1. amorphous SiO<sub>2</sub> with 4.1×10¹⁴ OH/cm², reaction O-H* + HfCpCl3 → O-Hf(C5H5)Cl2* + HCl (HfCpCl3 = trichloro(cyclopentadienyl)hafnium) at a full inhibitor layer of (dimethylamino)trimethylsilane (bound by SiMe3(NMe2) + H* → SiC3H9* + C2H7N; 2.8 per nm²), 1.45 nm² slab cell, gas phase at 10 Pa: transition-state theory on rev-vdW-DF2//r2SCAN+rVV10 (remark: not checked against measurements; one patch of a glass that a learned potential made; the slab has a lower form; with estimated vibrations) lg(r<sub>net</sub> / s⁻¹) per site, competing pathways excluded, T = 150 °C -23.1, lg(r<sub>net</sub> / s⁻¹) per site, competing pathways excluded, T = 250 °C -19.2, lg(r<sub>net</sub> / s⁻¹) per site, competing pathways excluded, T = 350 °C -16.5